formula	system	theory	remark	result
Zn_Al near the a-Al2O3/a-InGa3Zn2O8 interface	site in the amorphous Al2O3 film, 0.2 Å off interface 2, CN = 4 (O)	hybrid DFT (HSE06)	one site in one model; a metastable level; involves a charge at which the stack's own anions bond to each other; this method missed its lab check	E_t − E_v (+1/0), a-InGa3Zn2O8 1.57 eV; energy from the +1/0 transition level up to the amorphous InGa3Zn2O8 CBM 1.30 eV; E_t − E_v (+1/0), a-Al2O3 1.19 eV; energy from the +1/0 transition level up to the amorphous Al2O3 CBM 4.24 eV
N_O near the a-HfO2/a-InGa3Zn2O8 interface	site in the amorphous HfO2 film, 5.5 Å off interface 1, CN = 4 (Hf)	HISS	one site in one model; a metastable level in HSE06; the same calculation in HSE06 missed its lab check	E_t − E_v (0/-1), a-InGa3Zn2O8 3.14 eV